Computed values

- BaNi2V2O8 (space group R-3): r2SCAN+U √⟨u_c²⟩ of Ba at 298 K 0.104 Å, r.m.s. amplitude of thermal vibration of Ba transverse to the c-axis at T = 298 K 0.100 Å, √⟨u_c²⟩ of Ni at 298 K 0.085 Å, r.m.s. amplitude of thermal vibration of Ni transverse to the c-axis at T = 298 K 0.068 Å, √⟨u_c²⟩ of V at 298 K 0.074 Å, r.m.s. amplitude of thermal vibration of V transverse to the c-axis at T = 298 K 0.067 Å
- Mn4Ta2O9 (space group P-3c1), at 300 K: r2SCAN+U median free path ℓ of the phonons that carry heat 33 nm, median speed of heat-carrying phonons 2.8 km s⁻¹, median phonon lifetime (heat-carrying modes) 9.6 ps
- C8H8Cl2CoN2S2 (space group C2/c): r2SCAN+rVV10 (remark: without LO-TO splitting) highest phonon wavenumber at q = 0 (without LO–TO splitting) 3489 cm⁻¹
- Sr4Zr4O11 (space group Pm): DFT-r2SCAN strontium phonon band centre 124 cm⁻¹, zirconium phonon band centre 222 cm⁻¹, oxygen phonon band centre 367 cm⁻¹
- tetragonal Hg$_{2}$SeS (space group I$\bar{4}$2d, No. 122): r2SCAN+rVV10 E$_{f}$ -0.2 eV per atom
- SrSn2O3 (space group Pcca), electrons: r2SCAN+SOC Seebeck coefficient at room temperature and a carrier concentration of 1e+18 cm⁻³ -566 uV/K, Seebeck coefficient at room temperature and a carrier concentration of 1e+19 cm⁻³ -369 uV/K, Seebeck coefficient at room temperature and a carrier concentration of 1e+20 cm⁻³ -183 uV/K, Seebeck coefficient at room temperature and a carrier concentration of 1e+21 cm⁻³ -48 uV/K
- rhombohedral PbPtF$_{6}$ (space group R$\bar{3}$m, No. 166), p-type carriers: HSE06+SOC peak thermoelectric power factor per relaxation time at room temperature 21 ×10¹⁰ W/(m K² s), peak thermoelectric power factor per relaxation time at 600 K 27 ×10¹⁰ W/(m K² s), peak thermoelectric power factor per relaxation time at 900 K 26 ×10¹⁰ W/(m K² s)
- orthorhombic BiV$_{3}$O$_{9}$ (space group C222$_{1}$, No. 20): DFT-r2SCAN maximum electronic contribution to the Pockels coefficient 0.25 pm/V